Computed values

Compound & Symmetry & Case & Theory & Remark & Result \\
\hline
CoCuNi & P3m1 & (11-20) surface plane, 4.9 Å film & RPBE & - & D(E) averaged from about 0.2 eV below to about 0.2 eV above E$_F$ 1.103 states/eV per atom; near-E$_F$ spin polarization -70.57 %; highest spin moment of any atom 1.891 Bohr magnetons \\
Ni3Sn & P63/mmc & (0001) surface, 10.5 Å film & DFT-r2SCAN & doubtful & D(E) averaged from about 0.2 eV below to about 0.2 eV above E$_F$ 0.797 states/eV per atom \\
Cd4S3Se & Pmm2 & neutral Cd vacancy (next to 4 S), 32-atom cell & DFT-r2SCAN & - & avg. 1NN radial relaxation around the defect (+ outward, − inward) -0.059 Å; maximum atomic displacement in the host lattice 0.104 Å \\
zinc-blende AlP & F-43m & (110) surface, 9.7 Å film & DFT (LDA) & - & specific surface energy 1.09 J m⁻² \\
In6SbAs2P3 & P31m & (10-10) surface, 13.0 Å film & r2SCAN+D3(BJ) & - & specific surface energy 0.65 J m⁻² \\
ruthenium metal & Fm-3m & (001) surface plane, 3.8 Å film & DFT-PBEsol & doubtful: it includes the strain energy of another functional's geometry & specific surface energy 3.34 J m⁻² \\
half-Heusler MnNiSb & F-43m & (110) surface plane, 8.3 Å film & DFT-PBE & doubtful: the average over energy may be far from the value at the Fermi level itself, and can even change the other way & near-E$_F$ spin polarization 65.92 % \\
zirconium nitride chloride & R-3m & two-dimensional crystal, 2 layers & DFT (LDA) & - & ionisation energy 6.84 eV \\
RuW & Amm2 & - & DFT-r2SCAN & doubtful: the average over energy may be far from the value at the Fermi level itself, and can even change the other way & D(E) averaged from about 0.4 eV below to about 0.4 eV above E$_F$ 0.700 states/eV per atom \\
BiI$_6$Sb & R3 & two-dimensional crystal, 1 layer & PBE+D3(BJ) & - & cleaving energy 0.21 J m⁻² \\
CoCu$_4$ & C2/m & (100) surface plane, 3.7 Å film & DFT-PBEsol & - & net magnetic moment μ 0.37 μB per atom \\
ordered CsHf$_{0.5}$Ti$_{0.5}$Br$_3$ & P-3m1 & - & PET-OMat-S (machine-learned potential) & - & Debye temperature (elastic) 127.4 K \\